Crystal	Symmetry	Method	Remark	Result
ordered Ca3In0.5Ga0.5	I4/mmm, no. 139	DFT (r2SCAN)	-	DOS at EF 0.80 per eV per atom
Y3Mg2Pt3In	Amm2, no. 38	DFT (r2SCAN)	-	compression modulus 97 GPa
Cr3AlC	Pm-3m, no. 221	DFT (r2SCAN)	-	volume dependence of the magnetic moment, ∂ln m/∂ln V 1.27; bulk modulus (K) 156 GPa
In2Te2Se	I4_1md, no. 109	r2SCAN + SOC	-	VB spin splitting 0.00 meV; linear-in-k valence-band spin-splitting parameter 0.05 eV Å; spin splitting ΔCB 10 meV; linear spin-splitting coefficient of the conduction band 0.41 eV Å
Cu2Au3	Immm, no. 71	DFT (r2SCAN)	-	modulus of elasticity in shear 29.5 GPa; E 83.2 GPa; Poisson ratio 0.41; crystal density 15.7 g/cm³; bulk modulus (K) 153 GPa; universal anisotropy 5.7
SnMoF5	C2/c, no. 15	r2SCAN+U	-	Weiss temperature θW -16 K
Rb2TeO4	Ama2, no. 40	r2SCAN shifted to the HSE06 gap	-	refractive index at 589 nm for light polarized along a 1.63; index of refraction for b-polarized light (589 nm) 1.64; refractive index at 589 nm for light polarized along c 1.64
SrAu4Bi	F-43m, no. 216	DFT (r2SCAN)	metallic, and in good metals electrons carry most of the heat	K/G 3.74; longitudinal acoustic velocity 3.05 km/s; shear-wave speed cs 1.36 km/s; Debye-averaged speed of sound 1.53 km/s; ΘD 162 K; minimum phonon thermal conductivity 0.41 W m-1 K-1
Sr2PtGe	P2_1/m, no. 11	DFT (r2SCAN)	-	imaginary part of the dielectric constant due to interband transitions at 0.5 eV 22; imaginary part of the dielectric constant due to interband transitions at 0.75 eV 12; imaginary part of the dielectric constant due to interband transitions at 1 eV 13; imaginary part of the dielectric constant due to interband transitions at 1.25 eV 28; imaginary part of the dielectric constant due to interband transitions at 1.5 eV 16; imaginary part of the dielectric constant due to interband transitions at 2 eV 11
Ti6MnAl3	P2_1/m, no. 11	DFT (r2SCAN)	-	distance between the nearest titanium and manganese atoms 2.75 Å; first-neighbor distance r(Ti–Ti) 2.76 Å; distance between the nearest titanium and aluminum atoms 2.79 Å
Sr2Rh3CuAs4	P-4m2, no. 115	DFT (r2SCAN)	-	Cu NQCC (absolute value) 6.37 MHz; highest pure quadrupole resonance frequency of copper 3.19 MHz
KGdAuSe3	Cmcm, no. 63	r2SCAN+rVV10	-	size of the spin moment per gadolinium atom with spin-orbit interaction included 6.96 μ_B; total spin moment (SOC included) 6.51 μB per formula unit